Computed values

crystal & symmetry & system & method & remark & result \\
\hline
Ga5P4As & I-4m2, #119 & - & LAK & - & hole effective mass (harmonic mean over directions) 0.249 m0 \\
SrBaTi2O6 & Amm2, #38 & - & DFT (r2SCAN) & doubtful & hole effective mass (harmonic mean over directions) 1.237 m0 \\
InGa5P3As3 & P3m1, #156 & external pressure of 3 GPa & DFT (r2SCAN) & - & hole effective mass (harmonic mean over directions) 0.205 m0 \\
GeSi2 & P-3m1, #164 & under uniaxial strain of +1.2% in the [1-100] direction & rSCAN & doubtful: the result may have an error that comes from the set-up or the analysis & hole effective mass (harmonic mean over directions) 0.186 m0 \\
LaGaBi2O6 & R3, #146 & - & DFT (PBE) & doubtful & hole effective mass (harmonic mean over directions) 1.519 m0 \\
CdZn4Se5 & I-4m2 & - & DFT-LDA & - & hole effective mass (harmonic mean over directions) 0.189 m0 \\
ScTaO4 & Cmmm, #65 & - & DFT (r2SCAN) & - & hole effective mass (harmonic mean over directions) 2.067 m0 \\
In3Ga2P3As2 & Imm2 & +1.5% biaxial strain in the (010) plane & DFT (r2SCAN) & - & hole effective mass (harmonic mean over directions) 0.120 m0; strain energy 4.872 meV/atom; mean in-plane stress σ∥ (positive = tensile) 2.098 GPa \\
γ-Zn3P2O8 & P21/c & - & GLLB-SC & - & hole effective mass (harmonic mean over directions) 2.426 m0 \\
Mo4SSe7 & P3m1, #156 & +1% biaxial strain in (0001), no Poisson relaxation & GFN1-xTB (tight binding) & doubtful: it relaxed to a cell whose proportions differ from the given one's by over 8% & hole effective mass (harmonic mean over directions) 1.416 m0; strain energy 1.987 meV/atom; mean in-plane stress σ∥ (positive = tensile) 1.551 GPa \\
SnGe2Si3N8 & Pm, #6 & external pressure of 15 GPa & SCAN & doubtful & hole effective mass (harmonic mean over directions) 1.705 m0 \\
In5P4As & Cm, #8 & - & WC & doubtful: the gap is so narrow that the bands may be inverted & hole effective mass (harmonic mean over directions) 0.064 m0 \\